Computed values

transition-state theory on r2SCAN+rVV10 gives the reaction [S]* + MoO2Cl2 → Cl* + [S]MoO2Cl* at a full inhibitor layer of butanethiol (bound by BuSH → C4H9* + S* + ½ H2; 2.7 per nm²) on bare W(110) slab (1.48 nm² cell, gas at 10 Pa) (remark: not checked against measurements; from a constrained structure, not a true saddle; the adsorbed precursor is ionized, so this holds only at about one per cell; the top may be a constrained point on the way into the layer; with estimated vibrations) a log10 of the first-order pre-exponential factor for reaction of the adsorbed species in s⁻¹ at 400 °C of 11.6 and a log10(k/s⁻¹) from the adsorbed state at 400 °C of 9.1.
CCSD(T)//ωB97X-D3(BJ) predicts that the reaction BF2(OH)(g) + e⁻ → BF(OH)⁻(g) + F(g) (remark: not checked against measurements) has a thermodynamic threshold (T = 0 K) of 6.45 eV.
r2SCAN + T-matrix and Boltzmann transport gives Au on Ga's site in wurtzite GaN (P63mc) (charge +1, 3 unpaired electrons, no free-carrier scattering, 1e20 defects/cm³) (remark: this method missed its lab check on dopants that give free carriers; the defect's scattering is probably a little low; leaves out scattering by the defect's spin or reorientation) an in-plane (⊥ c) lattice thermal conductivity at 300 K of 86.9 W/(m K) and a κL ∥ c at 300 K of 86.5 W/(m K).
r2SCAN ΔSCF gives a H–N defect pair (H(i)–N(i)) in m-HfO2 (charge 0, atom: O with 1 N at 1.49 Å and 3 Hf at 2.18 to 2.21 Å, 1.5 Å from the defect) (remark: such values missed their lab check) an oxygen 1s core-electron binding energy minus its value at the same site in the defect-free lattice of 2.20 eV, an O 1s binding energy minus its site-averaged value in the defect-free lattice of 1.96 eV, an O 1s initial-state CLS vs. the equivalent site in defect-free bulk of 2.12 eV and a screening contribution to the O 1s binding-energy shift with respect to the corresponding site in the pristine crystal of 0.08 eV.
RPBE//rev-vdW-DF2 predicts that the reaction (CH3)3CN* → CH3C(CH2)(CH3)N* + H* on Al-terminated Al3Ta(110) (remark: not checked against measurements) has a ΔE of reaction with adsorbates at infinite separation of 0.98 eV.
r2SCAN meta-GGA gives an O atom (bonded to 3 In; 3.84 Å from the defect) at interstitial H (charge -1; as H on metal; nearest metals In at 2.0 Å, In at 2.0 Å, Zn at 2.4 Å, Zn at 2.8 Å and In at 3.6 Å) in a-InGaZnO (In:Ga:Zn = 5:1:3) (remark: such values missed their lab check; a learned potential made the glass; usually not the lowest form at this charge) a ¹⁷O QCC (C_Q) of 6.06 MHz and a quadrupolar asymmetry parameter ηQ of 0.27.
LAK on r2SCAN geometries gives a Ga atom (with a share of the trapped electrons; neighbours O at 1.88, 1.91 and 1.95 Å; nearest metal Ga at 2.56 Å; 1.7 Å from the defect) at an O vacancy (charge 0; the missing O was bonded to 1 In and 2 Ga; nearest metals Ga at 1.7 Å, Ga at 1.7 Å, In at 2.5 Å, In at 2.9 Å and Ga at 3.2 Å) in amorphous In-Ga-O with In:Ga = 1:1 (remark: such values missed their lab check; a learned potential made the glass) a ⁷¹Ga quadrupolar coupling constant C_Q of 19.3 MHz and a quadrupolar asymmetry parameter ηQ of 0.76.
DFT-LDA gives lanthanum-doped wurtzite GaN (8.33% of cation sites) ((0001) film at -3% biaxial strain, one quasi-random Ga44La4N48 cell, lowest unconstrained path found for polarization reversal in 48 formula units) (remark: not checked against measurements) a ferroelectric switching barrier of 95.8 meV per formula unit.
transition-state theory on optB88-vdW//r2SCAN+rVV10 gives MoF6 adsorbed on a full inhibitor layer of butylphosphonic acid (bound by BuPO3H2 + OH* → PC4H10O3* + H2O; 5.4 per nm²), less one molecule per cell, on amorphous Al2O3 with 7.2 OH per nm² (1.11 nm² cell, gas at 10 Pa) (remark: not checked against measurements; one patch of a glass that a learned potential made; the reference layer relaxed to a lower form; the slab has a lower form; with estimated vibrations) a log10 of the equilibrium fractional coverage of the molecular (non-dissociated) precursor state at 400 °C, ignoring its reactions of -5.6.
GGA-PBEsol gives pseudomorphic rhodium on hafnium (0001) (remark: the same calculation in r2SCAN+rVV10 missed its lab check on wetting) a differential formation energy per atom of monolayer 1, unstrained bulk metal reference (wetting if negative) of -0.75 eV, an energy per atom to add ML 2, referenced to strain-free bulk metal of 1.50 eV, an energy per atom to add ML 3, referenced to strain-free bulk metal of 0.46 eV, a first-monolayer wetting energy per unit area relative to the bulk metal (negative = wetting) of -1.38 J/m2, an Eb(1 ML) = (E_slab + N E_atom − EML/slab)/N of 7.42 eV and a ΔE_bury per atom (first ML beneath one substrate layer) of -0.13 eV.
PBEsol ΔSCF on HSE06 geometries gives an O atom (bonded to 1 H at 0.97 Å, 1 Si at 1.71 Å and 1 Hf at 2.21 Å; bonded to the added H; 0.9 Å into the amorphous SiO2 from the interface) at interstitial H (charge +1; 1.7 Å into the amorphous SiO2 from the interface) in a stack of a-HfO2 on a-SiO2 (remark: atoms' shifts narrowly missed their lab check; one small model of the interface; includes this model's interface dipole) an O 1s core-level shift with respect to the mean binding energy in the interior of a-HfO2 without the defect of 3.27 eV, a ΔE_init(O 1s) relative to the mean binding energy inside defect-free a-HfO2 of 1.86 eV and a core-hole relaxation contribution to the O 1s chemical shift vs. the defect-free a-HfO2 interior average of 1.41 eV.
r2SCAN meta-GGA gives wurtzite Al0.67Sc0.33N:Ti with 12.5% cation-site substitution and 4.17% of cation sites vacant for charge compensation (stress-free, one quasi-random Al24Sc16Ti6N48 cell, single domain) (remark: not checked against measurements) an elastic stiffness C11 of 275 GPa, an elastic stiffness C12 of 152 GPa, an elastic stiffness C13 of 130 GPa, an elastic stiffness C33 of 148 GPa and an elastic stiffness C44 of 110 GPa.